{"compound": "zinc-blende ZnS(110) slab bearing two intact H2S, one SH and one H for every three surface Zn atoms", "system": "band of the wag of SH2 bonded to Zn (mixed with the rock of SH2 bonded to Zn; the higher in wavenumber of 2 such; one mode per cell) at the reacting site after the step S-H* + SiMe3(NMe2) → S-SiMe3* + HNMe2, cell covering 1.2 square nanometres", "method": "PBEsol", "remark": "the product may have lower forms", "band position (harmonic approximation) [cm⁻¹]": 807}
{"compound": "SiO2", "space_group": "P41212", "system": "α-cristobalite, uniaxial tension along [001], other stresses relaxed", "method": "RPBE", "remark": "the same calculation in r2SCAN missed its lab check; in r2SCAN an instability sets in before the peak", "ideal tensile strength σ_ideal at the first Cauchy stress maximum [GPa]": 50.7}
{"compound": "monoclinic HfO2", "space_group": "P21/c", "system": "Se on O's site, charge +1, spin 1/2, on the O site with 3 Hf at a mean 2.08 Å, about C1 symmetry", "method": "HSE06", "remark": "this charge is never the stable one", "net spin magnetization summed over all Hf sites [electrons]": 0.04, "net spin magnetization summed over all O sites [electrons]": 0.42, "net spin magnetization summed over all Se sites [electrons]": 0.54}
{"compound": "Ga2O3 in the amorphous phase", "system": "Ga atom (neighbours O at 1.85, 1.87 and 1.87 Å; nearest metal Ga at 2.66 Å; 1.19 Å from the defect) with the most spin in its sphere at an O vacancy with one H 3.0 Å away (charge 0; as H on metal; the missing O was bonded to 3 Ga; the metals nearest to the vacant site are Ga at 1.2 Å, Ga at 1.8 Å, Ga at 2.5 Å, Ga at 3.1 Å and Ga at 3.2 Å)", "method": "LAK on r2SCAN geometries", "remark": "a learned potential made the glass; this form is never the stable one in HSE06", "N_s↑ − N_s↓ in the atom's PAW sphere [electrons]": 0.123, "atomic p spin population (PAW sphere) [electrons]": 0.128, "on-site d spin population (PAW sphere) [electrons]": 0.008}